Compound & Symmetry & Theory & Remark & Maximum zone-center phonon frequency (no LO-TO splitting) [cm^-1] \\
\hline
Co2NiCu2 & R3m & EAM (force field) & without LO-TO splitting & 298 \\
tetragonal Ag$_2$ClF & P4/mmm, No. 123 & DFT (LDA) & without LO-TO splitting & 280 \\